DFT results

Compound	Space group	Case	Functional	Result
Ni4Nd3Si4	Immm	-	DFT (r2SCAN)	bulk modulus K 112 GPa
WMo	Cmmm	(010) surface	the study of adsorption in HSE06+D4 (starting from r2SCAN's structures)	HSE06-D4 adsorption energy of CO -2.39 eV
Ca10Si3O24S3F2	P-6	-	the study of doping limits (r2SCAN, against HSE06's band edges)	n-type doping limit below the CBM 3.19 eV; p-type pinning energy relative to the VBM 1.73 eV
AlHf3C2 MAX phase	-	helium at an interstitial site	DFT (r2SCAN)	He binding energy (one added atom) -1.75 eV; relaxation volume of one He interstitial 4.8 Å³; M_tot(host cell + one He atom) − M_tot(host cell) 0.00 μ_B
FeCsAs	P4/nmm	-	r2SCAN+rVV10	calculated direct band gap 0.32 eV
luzonite-type Ga3InAs4	-	-	HSE06+D3	E_f -0.37 eV atom⁻¹
CdHg2MgSe4	I-42m	-	r2SCAN+rVV10	ρ_calc 6.32 g/cm^3; ΔE vs. competing phases 28 meV per atom; cohesive energy per atom 2.58 eV atom⁻¹
Ga5CuTi4	P4/mmm	-	DFT (r2SCAN)	Wulff-averaged surface energy 1.47 J/m²; ECS flatness 1.013; Wulff shape elongation 1; sphericity of the Wulff shape 0.93; formation energy of a 5 nm nanoparticle -0.256 eV atom⁻¹